## α-gallium nitride, manganese–silicon defect pair (Mn(Ga)–Si(Ga)), charge 0, spin 5/2, about Cs symmetry, nucleus: Mn with 4 N at 2.07 to 2.13 Å, part of the defect and with the most spin
hybrid DFT (HSE06) results
remark: transition-metal guests' couplings missed their lab check; the orbital term is left out, and may be large
smallest-magnitude principal value of the ⁵⁵Mn hyperfine tensor: -107 MHz
principal value of A(⁵⁵Mn) with the second-largest magnitude: -107 MHz
largest-magnitude principal value of the ⁵⁵Mn hyperfine tensor: -110 MHz
⁵⁵Mn A_iso (core-polarisation contribution): -225 MHz